{"compound": "Al2In2NPAs2", "space_group": "#38", "method": "DFT-LDA", "remark": "doubtful: it includes the strain energy of another functional's geometry", "ΔE_mix vs. Amm2 Al4NPAs2 and Amm2 In4NPAs2 [meV atom⁻¹]": -19.36}